Calculations on CF<sub>2</sub> on an AlN(0001) slab with 75% as many F as top Al atoms (1.00 intact molecules per nm²) with r2SCAN+rVV10 (remark: not checked against measurements; the slab has an unscreened polarization field; at best metastable, as a reacted form is lower in r2SCAN+rVV10; a bond of the surface opens) yield an E<sub>ad</sub> (negative values indicate attraction to the surface) of -1.78 eV.